Within PBEsol, HfMoSi (Pnma) is found to have an enthalpy of formation of -0.7 eV atom⁻¹.

Within PBE, Al₄P₂AsSb (Cm) is found to have an enthalpy of formation of -0.4 eV atom⁻¹.

Within rSCAN, AlGaPAs (Cm) (remark: doubtful: it includes the strain energy of another functional's geometry) is found to have an enthalpy of formation of -0.6 eV atom⁻¹.

SnGePI (Pmn2₁) was studied in SevenNet-l3i5 (machine-learned potential) (remark: doubtful: it includes the strain energy of another functional's geometry), where its enthalpy of formation equals -0.2 eV atom⁻¹.

Within r2SCAN, a nanosheet of ReAg₂Cl₆ (R3̄) (1-layer-thick film) (remark: doubtful: it includes the strain energy of another functional's geometry) is found to have an enthalpy of formation of -0.7 eV atom⁻¹.

CuGaAl (F4̄3m) was studied in PBEsol, where its enthalpy of formation equals -0.2 eV atom⁻¹.

A nanosheet of SnZnSe₂ (R3m) (1-layer-thick film) was studied in PBE+D3(BJ), where its enthalpy of formation equals -0.3 eV atom⁻¹.

Within PBE+D3(BJ), a nanosheet of HfZrSe₂Te₂ (C2/m) (1-layer-thick film) is found to have an enthalpy of formation of -1.0 eV atom⁻¹.

Within PBEsol, AlIn₃Ga₂As₆ (P1) is found to have an enthalpy of formation of -0.3 eV atom⁻¹.

Within PBE+D3(BJ), a nanosheet of PtAsBr (P3m1) (1-layer-thick film) is found to have an enthalpy of formation of -0.2 eV atom⁻¹.

PbSiGe₁₀ (P1) was studied in PBEsol, where its enthalpy of formation equals 0.2 eV atom⁻¹.

Within PBEsol, Sc₃InAlGaN₆ (Cm) is found to have an enthalpy of formation of -1.2 eV atom⁻¹.

Within r2SCAN+D3(BJ), ZnScGaO₄ (Imma) is found to have an enthalpy of formation of -2.6 eV atom⁻¹.

Within PBE, PtNi₂Al₃ (Cmmm) (remark: doubtful: it includes the strain energy of another functional's geometry) is found to have an enthalpy of formation of -0.7 eV atom⁻¹.

Nb₂AsP (Imm2) was studied in PBE (remark: doubtful: it includes the strain energy of another functional's geometry), where its enthalpy of formation equals -0.8 eV atom⁻¹.

Within PET-MAD-S 1.6+D3(BJ) (machine-learned potential), InGaSSe (R3m) is found to have an enthalpy of formation of -0.7 eV atom⁻¹.